{"compound": "GaAs", "space_group": "F-43m, No. 216", "system": "non-dissociated screw dislocation, Burgers vector 1/2⟨110⟩, line along ⟨110⟩, core structure: glide set, reconstructed with a double period, dipole array with cores 20 Å apart", "method": "dielectric-dependent r²SCAN hybrid on r²SCAN geometries", "remark": "the same calculation in HSE06 missed its lab check", "E_HOMO − E_VBM(bulk), with bulk E_g = 1.37 eV [eV]": 0.15, "lowest unoccupied level relative to the bulk VBM (bulk band gap 1.37 eV) [eV]": 1.17}
{"compound": "HCl on Cl/Mo(110) at an Cl precoverage of 8.0 atoms/nm²", "system": "supercell area of 1.12 nm²", "method": "RPBE//rev-vdW-DF2", "remark": "the same calculation in rev-vdW-DF2 missed its lab check on clean surfaces; an adsorbed state may be short-lived; it binds differently on the clean surface", "ΔΔE_ads vs. clean surface (positive = weaker binding) [eV]": 0.02}